{"formula": "SnTa3Si", "sg": "Cmmm", "xc": "PET-OMat-S (machine-learned potential)", "heat of formation [eV/atom]": -0.16}